Simulation summary

GGA-PBEsol predicts that ordered PbS0.75Se0.25 in R-3m, #166 (-1.6% strain applied along the [0001] axis) has a volume of 26.1 Å³/atom.

GGA-PBEsol gives zirconium monotelluride in Fm-3m, #225 a density of 7.498 g/cm³, a mean distance to the nearest neighbour of 2.894 Å, a lattice constant a of 5.787 Å and a mean distance from the Te site to its 6 nearest neighbours of 2.894 Å.

PBE+D3(BJ) predicts that Ti4S2Se3Te3 in P3m1 (on the lattice of Mo4S2Se3Te3) has an elastic constant C11 of 56.90 GPa, an elastic constant C12 of 93.65 GPa, an elastic constant C13 of 20.42 GPa, an elastic constant C33 of 76.62 GPa and an elastic constant C44 of 8.11 GPa.

DFT-LDA gives In2Al2SbPAs2 in P1 (P1 order with 67% unlike pairs) (remark: doubtful: it includes the strain energy of another functional's geometry) a formation energy of -0.29 eV/atom.